Simulation summary

In the lab, unstrained ZrO2 (tetragonal, P42/nmc) shows a band gap of 5.8 eV. According to GW (G0W0@PBEsol), tetragonal ZrO₂ ((100) plane strained biaxially by +2%) has a computed bandgap of 5.7 eV. According to ωB97X, Hg₄Mg₂Se₅S in #8 ((100) plane strained biaxially by +0.75%) has a computed bandgap of 5.3 eV.